Computed values

Formula; Symmetry; Method; Result
orthorhombic ordered CdTe0.25Se0.75; Pmm2; r2SCAN+rVV10; "density 5.66 g/cm³; energy above competing phases 8 meV/atom; cohesive energy 2.64 eV/atom"
orthorhombic Ta3Ti5Ba3LiO21; Cmc2_1; DFT (r2SCAN); "density 6.13 g/cm³; energy above competing phases -2 meV/atom; cohesive energy 6.78 eV/atom"
rhombohedral MgSb2Te4; R-3m; r2SCAN+rVV10; "density 5.92 g/cm³; energy above competing phases 18 meV/atom; cohesive energy 2.86 eV/atom"
tetragonal Co2CaGe2; I4/mmm; DFT (r2SCAN); "density 6.13 g/cm³; energy above competing phases -53 meV/atom; cohesive energy 4.25 eV/atom; states at Fermi level 0.29 per eV per atom"